Simulation summary

Q: What does rev-vdW-DF2 give for the MoO₂I₂ + H → MoO₂I + HI reaction with all species adsorbed on Mo(321) (remark: this method puts whole depositions too far uphill)?
A: The surface reaction energy ΔE, each adsorbate in its own cell is 2.28 eV.

Q: What does CCSD(T)//ωB97X-D3(BJ) give for gaseous Fe(CO)3 (name: tricarbonyliron) (remark: not checked against measurements; a large triples correction; spin-contaminated)?
A: The first vertical ionization energy is 7.50 eV.